compound & case & functional & remark & result \\
\hline
an O vacancy near the interface of Al2O3 on Si(001) & 4.3 Å into the amorphous Al2O3 from interface 1, the upper (001) face of Si against Al2O3, at a site bonded to 3 Al & HSE06 & one site in one model & integrated spin density in charge state 0 0.00 Bohr magnetons; shortest distance between Al atoms on opposite sides of the vacancy, charge state 0 2.81 Å \\
O vacancy near the interface of monoclinic HfO$_2$(001) on amorphous SiO$_2$ & depth 1.7 Å into m-HfO$_2$ measured from interface 2, 3 Hf neighbours & HSE06 & one site in one model & integrated spin density in charge state +2 0.00 Bohr magnetons; shortest distance between Hf atoms on opposite sides of the vacancy, charge state +2 3.81 Å \\